Calculated properties

K2Sb2TeSe3 (space group P1) by HLE17 → CBM effective mass 0.48 m_0
C5H8N4O4 (space group Cc), under an applied pressure of 4 GPa by LDA → CBM effective mass 3.42 m_0
beta-Li3N, shear strain of +3% between the [11-20] and [1-100] directions by r²SCAN → CBM effective mass 0.35 m_0
KTaO3 (potassium tantalum oxide) (space group Pm-3m) by r²SCAN → CBM effective mass 0.42 m_0 [measured: electron mass = 0.69 m_e (perovskite)]